{"formula": "PbBr₂", "sg": "R3̄m", "xc": "r2SCAN+rVV10", "electron effective mass for density of states calculations [m_e]": 0.749, "smallest principal value of the conduction-band effective mass tensor [m_e]": 0.354, "maximum directional electron effective mass [m_e]": 4.11, "energy separation to the next conduction band at the CBM [eV]": 1.68, "m*_DOS,h [m_e]": 6.76, "lowest hole effective mass in any crystal direction [m_e]": 1.324}
{"formula": "Pb₂OSe", "sg": "Pmmn", "xc": "r2SCAN+rVV10", "electron effective mass for density of states calculations [m_e]": 0.76, "smallest principal value of the conduction-band effective mass tensor [m_e]": 0.68, "maximum directional electron effective mass [m_e]": 0.92, "energy separation to the next conduction band at the CBM [eV]": 2.08, "m*_DOS,h [m_e]": 1.04, "lowest hole effective mass in any crystal direction [m_e]": 0.13}
{"formula": "K₂Cu₂SnTe₄", "sg": "Fmm2", "xc": "r2SCAN+rVV10", "electron effective mass for density of states calculations [m_e]": 0.36, "smallest principal value of the conduction-band effective mass tensor [m_e]": 0.33, "maximum directional electron effective mass [m_e]": 0.46, "energy separation to the next conduction band at the CBM [eV]": 2.20, "m*_DOS,h [m_e]": 1.49, "lowest hole effective mass in any crystal direction [m_e]": 0.33}
{"formula": "GaCrO₃", "sg": "R3c", "xc": "r2SCAN+U+rVV10", "electron effective mass for density of states calculations [m_e]": 3.11, "minimum interband spacing to the next-higher band over near-edge electron states [eV]": 0.38, "smallest principal value of the conduction-band effective mass tensor [m_e]": 1.85, "maximum directional electron effective mass [m_e]": 2.92, "energy separation to the next conduction band at the CBM [eV]": 0.58, "m*_DOS,h [m_e]": 5.46}
{"formula": "CsInSe₂", "sg": "I4̄2d", "xc": "r2SCAN+rVV10", "electron effective mass for density of states calculations [m_e]": 0.33, "smallest principal value of the conduction-band effective mass tensor [m_e]": 0.33, "maximum directional electron effective mass [m_e]": 0.40, "energy separation to the next conduction band at the CBM [eV]": 1.68, "m*_DOS,h [m_e]": 0.92, "lowest hole effective mass in any crystal direction [m_e]": 0.55}
{"formula": "ScTeCl", "sg": "Cmcm", "xc": "r2SCAN", "electron effective mass for density of states calculations [m_e]": 1.64, "smallest principal value of the conduction-band effective mass tensor [m_e]": 0.54, "maximum directional electron effective mass [m_e]": 2.36, "energy separation to the next conduction band at the CBM [eV]": 0.29, "m*_DOS,h [m_e]": 0.61, "lowest hole effective mass in any crystal direction [m_e]": 0.17}
{"formula": "CaSnN₂", "sg": "R3̄m", "xc": "r2SCAN", "electron effective mass for density of states calculations [m_e]": 0.20, "smallest principal value of the conduction-band effective mass tensor [m_e]": 0.20, "maximum directional electron effective mass [m_e]": 0.23, "energy separation to the next conduction band at the CBM [eV]": 2.34, "m*_DOS,h [m_e]": 2.89, "lowest hole effective mass in any crystal direction [m_e]": 0.64}
{"formula": "ZnGeAs₂", "sg": "Pna2₁", "xc": "r2SCAN+rVV10", "electron effective mass for density of states calculations [m_e]": 0.22, "smallest principal value of the conduction-band effective mass tensor [m_e]": 0.15, "maximum directional electron effective mass [m_e]": 0.40, "energy separation to the next conduction band at the CBM [eV]": 0.12, "m*_DOS,h [m_e]": 0.50, "lowest hole effective mass in any crystal direction [m_e]": 0.22, "observed": "ZnGeAs2 (chalcopyrite, I-42d): hole mass 0.4 m_e"}